Compound; Space group; Method; Result
Sc5Mg2Cu2In; P4/mbm; DFT-r2SCAN; "Sc 3d PDOS at EF (states/eV/Sc atom) 1.30; Cu 3d PDOS at EF (states/eV/Cu atom) 0.071; In 5s PDOS at EF (states/eV/In atom) 0.020; In 5p PDOS at EF (states/eV/In atom) 0.43"
CrPaGe2O8; I-4m2; r²SCAN+U; "logarithmic volume derivative of the magnetic moment 0.27; bulk modulus under hydrostatic loading 185 GPa"
Tl2Au2P2Se6; C2/m; r²SCAN+rVV10; "K/G 3.36; longitudinal sound velocity vL 2.43 km/s; transverse sound velocity 1.12 km/s; mean sound speed 1.26 km/s; Debye temperature 127 K; minimal lattice thermal conductivity (k_min) 0.30 W m⁻¹ K⁻¹"
Ni6IrZn5; Immm; DFT-r2SCAN; mean atomic volume 12 Å3/atom
Cr4GeTe8; F-43m; r²SCAN+rVV10; "Drude plasma frequency 1.72 eV; rms Fermi velocity ⟨v_F²⟩^(1/2) 3.43 ×10⁵ m/s; figure of merit ρ0λ 67.6 ×10⁻¹⁶ Ω m²; degree of spin polarization of the current -48 %"
Cs3Na2UCl9; P-3m1; r²SCAN+U; "effective density of states in the valence band at room temperature 7.2e+20 cm⁻³; VB1–VB2 splitting in the spin channel of the VBM 0.00 eV; absolute energy difference between the majority- and minority-spin VBMs 0.08 eV"
Sr4PdIn3; Pmm2; DFT-r2SCAN; "interband contribution to ε2 at 0.5 eV 34; interband contribution to ε2 at 0.75 eV 33; interband contribution to ε2 at 1 eV 26; interband contribution to ε2 at 1.25 eV 16; interband contribution to ε2 at 1.5 eV 19; interband contribution to ε2 at 2 eV 10"
PbGdAgS3; C2/m; DFT-r2SCAN; "average partial charge on silver by Bader partitioning 0.38 e; average partial charge on lead by Bader partitioning 1.15 e; average partial charge on gadolinium by Bader partitioning 1.92 e; average partial charge on sulfur by Bader partitioning -1.15 e"